Calculated properties

Within DFT (r2SCAN), Pb$_3$SSe$_2$ [No. 12] is found to have an enthalpy of formation of -0.7 eV atom⁻¹.